Calculated properties

LaTiAlGe2 (I-4m2)
functional: PBEsol+DMFT
largest local d moment surviving at long times in the paramagnet: 0.274 μ_B
maximum instantaneous local moment of a d shell: 1.656 μ_B
mass enhancement factor: 1.133